DFT results

compound & symmetry & theory & energy of mixing ΔE$_{mix}$ (reference states: LaSF and LaSeF, both in space group P$\bar{6}$m2) [meV/atom] \\
\hline
La$_2$SeSF$_2$ & No. 44 & RPA@r²SCAN & 9.223 \\